Computed values

crystal, system, theory, Ge-N Wiberg bond order (bond to the leaving group), intrinsic atomic orbital charge on the central Ge [e], intrinsic atomic orbital charge on the leaving N [e], Ge-O Wiberg bond order (new bond)
first intermediate in the aqueous cleavage of the Ge-N bond of GeF3-NHGe(OH)3 (a cluster model of the oxidised surface of a nitride of Ge) by HF with H3O⁺, "3 further explicit waters, etchant at 1 mol/L, its parts already together, associative path; at this point: adduct", ωB97M-V/SMD//B3LYP-D4, 0.84, 1.85, -1.08, 0.45